DFT results

At the PET-OMat-S (machine-learned potential) level, CuAg₃Cd₂Sn₂Se₈ (space group C2) shows a polycrystalline shear modulus in the Voigt-Reuss-Hill approximation of 15.15 GPa, a modulus of elasticity (Hill average) of 40.92 GPa, a maximum zone-centre vibrational frequency of the computational cell of 216.4 cm-1, a mixing enthalpy with respect to I4̄2m Cu₂CdSnSe₄ and I4̄2m Ag₂CdSnSe₄ of 3.038 meV atom⁻¹, a Poisson's ratio (Voigt–Reuss–Hill average) of 0.350 and a vL (polycrystal) of 3.459 km/s.

At the HSE level, a neutral In vacancy (13-fold site) in Ti₄WIn₃ (space group P4/mmm) (32-atom host supercell, chemical potentials taken from the elemental phases) (remark: doubtful: it includes the strain energy of another functional's geometry) shows an energy of formation of 1.90 eV.

According to r²SCAN, the MgTiIrGa (110) surface (space group F4̄3m) (19.7-Å-thick slab) has an E_surf of 1.77 J m-2.

According to r²SCAN, Cd₄HgZn₃Se₈ (space group Cm) has a unit-cell parameter a of 28.71 angstrom, a unit-cell edge length b of 4.199 angstrom and a c of 7.290 angstrom.

According to r2SCAN+rVV10, a neutral Mo vacancy (site 3 of 3) in WMo₃S₂Se₆ (space group Pm) (24-atom host supercell) (remark: doubtful: the cell, or its vacuum, may be too small for this result) has a mean radial shift ⟨Δr⟩ of the defect's first neighbours (negative if inward) of 0.043 angstrom and a largest host-atom relaxation distance of 0.438 angstrom.

At the r2SCAN+D4 level, the (100) surface of In3Ga2AsSb4 (space group Imm2) (8.9 Å film) shows an ionisation energy of 4.73 eV.

At the r²SCAN level, ordered ScTe₀.₅S₀.₅ (space group R3m) shows an atomic volume of 21.2 A^3/atom.

According to r²SCAN, Sr₂FeO₃ (space group Immm) has a unit-cell parameter a of 3.555 angstrom, a unit-cell edge length b of 3.924 angstrom, a c of 12.92 angstrom, a theoretical density of 5.143 g/cc, an average nearest-neighbor distance ⟨dNN⟩ of 2.166 angstrom and an average distance from Fe to its 4 nearest neighbors of 1.993 angstrom.

According to rev-vdW-DF2, Y₃AsS₂ (space group Immm) has an electronic density of states near the Fermi level (within about 0.2 eV) of 0.386 states/eV per atom.

At the HSE level, a (0001) slab of Mg₂Sc₃Pd₄ (slab thickness of about 9 Å, indexed in the ordered cell, Sc atoms nearest the surface replaced with Hf) shows a computed bandgap energy of 0.00 eV.

According to SevenNet-l3i5 (machine-learned potential), a neutral Ge vacancy in Y₃ZnGa₃Ge₂ (space group P31m) (27-atom host supercell, chemical potentials taken from the elemental phases) has an energy of formation of 1.22 eV.

At the r2SCAN+rVV10 level, the ordered PbSe₀.₄Te₀.₆ (112̄0) surface (space group R3̄m) (4.5-Å-thick slab) shows a computed bandgap energy of 1.52 eV.